crystal  space group  system  functional  remark  result
product complex (PC) for Ir(CH3O)2F4 + CH3OH → Ir(CH3O)3F3 + HF (protolysis, gas phase)  -  multiplicity = 4  ωB97X-D3(BJ)  -  d(H–F) for the bond formed by the reaction 0.95 Å; Mayer bond order of the H–F bond formed in the reaction 0.91
Ta(110) with 7.3×10¹⁴ cm⁻² F adsorbed on the terrace  -  etch step *TaF3 + *F → TaF4(g) (the Ta is an adatom, and takes F from the terrace), A = 1.23 nm² per surface cell  transition-state theory on RPBE//r²SCAN+rVV10  not checked against measurements; the products lie above the transition state  log10 of the barrier-crossing rate constant in s⁻¹ from the initial state, 25 °C 10.5; log10 of the barrier-crossing rate constant in s⁻¹ from the initial state, 250 °C 11.3; log10 of the barrier-crossing rate constant in s⁻¹ from the initial state, 600 °C 11.7
initially bare Ru(0001), then modified (added O: 5.3 per nm²)  -  recoil ejection of O from the surface, kick along the outward normal to the O atom, which has 3 O-Ru bonds to the surface and is outermost, 0.76 nm² cell at 0 K  r²SCAN molecular dynamics  this method missed its lab check on differences between elements' cohesive energies  threshold energy for recoil ejection 5.51 eV; ratio of threshold recoil energy to frozen-atom removal energy 1.03
N dangling bond (backed by two Si) with added H near the interface of Si3N4 on the polar faces of Al0.25Ga0.75N  -  depth 3.4 Å in a-Si3N4 from interface 2 with the N face (000-1) of Al0.25Ga0.75N  hybrid DFT (HSE06)  one site in one model; a lower structure may be missing; not checked against measurements  hydrogen binding energy referenced to the isolated atom (Fermi energy at the center of the Al0.25Ga0.75N bandgap, positive if favorable) 4.41 eV; Eb vs. free H atom (EF = Ec of Al0.25Ga0.75N, > 0 if bound) 2.65 eV
Re  P63/mmc  free-standing 0.67 nm thick (0001) film, number of atomic layers N = 3  PBEsol on rescaled r²SCAN geometries  -  DOS at EF 1.31 states/(eV atom)
the transition state of the gas-phase oxidative addition Ru(CH2CHCHCH2)(CO)2 + CH3CH2I → Ru(CH2CHCHCH2)(C2H5)I(CO)2  -  singlet path  ωB97X-D3(BJ)  -  bond-breaking C···I distance 2.53 Å; MBO of the breaking C–I bond 0.59; forming Ru–C bond length 2.69 Å; MBO of the forming Ru–C bond 0.30; forming Ru–I bond length 2.76 Å; MBO of the forming Ru–I bond 0.59
theta-Al2O3  C2/m  (Mg_Al–H_i) defect complex, charge +1, spin 1/2, on the Al site with 6 O at a mean 1.93 Å, about C1 symmetry, nucleus: O with 2 Al at 1.83 to 1.98 Å and 1 Mg at 2.11 Å, with the most spin  PBEsol on HSE06 geometries  HSE06, which gave the structure, may spread the hole too far  ¹⁷O Fermi contact term -18.4 MHz; uniaxial hyperfine constant b of the oxygen-17 nucleus (A∥ = a + 2b) -66.4 MHz; oxygen-17 quadrupole coupling constant (QCC) -6.15 MHz; Voronoi atomic spin population ρ 0.448 electrons
InGaZnO4  P2/m  vanadium substituting for gallium, ordered Ga/Zn rows, net charge 0, S = 1 spin state, roughly Cs-symmetric  hybrid DFT (HSE06)  -  integrated spin density summed over all Ga sites 0.01 electrons; integrated spin density summed over all In sites 0.01 electrons; integrated spin density summed over all O sites 0.12 electrons; integrated spin density summed over all V sites 1.85 electrons; integrated spin density summed over all Zn sites 0.01 electrons
a-In–Ga–Zn–O with cation ratio In:Ga:Zn = 1:1:2  -  O atom (bonded to 2 Ga and 1 Zn; 3.72 Å from the defect) at interstitial H (charge +1; as a hydroxyl; nearest metals Zn at 2.4 Å, Zn at 2.6 Å, Zn at 2.8 Å, Ga at 2.9 Å and In at 3.0 Å)  DFT (r2SCAN)  such values missed their lab check; a learned potential made the glass; includes a lasting rearrangement of the glass  ¹⁷O quadrupole coupling constant (C_Q) 4.69 MHz; EFG asymmetry parameter η 0.34
In-Zn-O in the amorphous phase (In:Zn at. ratio 1:5)  -  Zn atom (bonded to 4 O; to 5 O without the defect; 2.55 Å from the defect) at an O vacancy holding one H (charge +1; as H on metal; the missing O was bonded to 4 Zn; nearest metals Zn at 1.9 Å, Zn at 2.0 Å, Zn at 2.0 Å, Zn at 2.6 Å and In at 3.0 Å)  HSE06 on r²SCAN geometries  such values missed their lab check; a learned potential made the glass  C_Q (e²qQ/h) of ⁶⁷Zn -20.2 MHz
W  Im-3m  randomly placed Ru atoms on W sites, concentration of 6.0 per 100 host sites, no thermal vibrations, isotropic average  PBEsol + Kubo-Greenwood  -  residual electrical resistivity 20.0 micro-ohm cm; residual electrical resistivity normalized by defect concentration 3.3 μΩ cm per % of sites
aqueous-phase scission of the Si-O linkage by H2F3⁻ in the Si(CH3)2(OH)-OSi(OH)3 cluster representing an organosilicate low-κ dielectric  -  3 extra explicit H2O, [etchant] = 1 M, associative pathway  ωB97M-V/SMD//B3LYP-D4  this method missed its lab check; the change with temperature is unreliable  Gibbs free energy of activation ΔG‡ at 80 °C for the greatest climb from the reactants or any previously reached minimum 73.5 kJ/mol; log10 of the reaction rate per bond in 1/s from the Eyring equation at 80 °C with 1 M etchant 2.0
near-interface V_Si in the Si(001)/SiO2 system, interface model 3  -  4.9 Å into Si from interface 1, 4-fold Si-coordinated site  TASK  one site in one model; shallow levels aren't counted; a nearby site is lower; a lower state of another sort isn't counted; a broken-symmetry spin state  preferred charge state for a Fermi level at the Si valence-band edge 0.00 e; stable charge state at the Si CBM -2 e
Ti-doped tetragonal Hf0.25Zr0.75O2 (P42/nmc) with 6.25% of the cation sites substituted  -  zero external stress, random alloy modelled by one Zr23Hf7Ti2O64 SQS  DFT (LDA)  the same calculation in r2SCAN+rVV10 missed its lab check; the cell is held, and may deform if free  average clamped static dielectric constant 45.6; smallest principal component of the clamped static dielectric tensor 20.9; second-largest principal static permittivity at constant strain 54.9; highest principal static k value at fixed strain 61.1
hydroxylated (101) face of α-cristobalite SiO2 with 4.9 OH nm⁻² present as single silanols  -  band of the rock of CH3 bonded to C (mixed with the rock of CH2 bonded to C and O; the 3rd highest in wavenumber of 3 such; one mode per cell) at the reacting site after the step O-H* + SiMe3(OEt) → O-SiMe2(OEt)* + CH4, A_cell = 1.6 nm²  DFT-PBEsol  not checked against measurements; the product may have lower forms  integrated IR absorption intensity per cell, polarised along the surface normal 0.5 km/mol
Y adatom on free-standing 1L 1H-MoTe2 with one V_Mo point defect  -  -  RPBE on r²SCAN+rVV10 geometries  not checked against measurements; a trap on the path costs more to leave; leaving the opening costs more  through-plane migration barrier across the sheet from the landing site 0.55 eV